r2SCAN+rVV10 predicts that the reaction Zr* + HfCl4(g) → [1 Hf in Zr's place]* + ZrCl4(g) at a top Zr atom (originally bonded to 6 O) on ZrO$_{2}$($\bar{1}$11) (monoclinic phase, bare surface) (1.33 nm² cell) (remark: not checked against measurements) has a conversion reaction energy of -0.02 eV.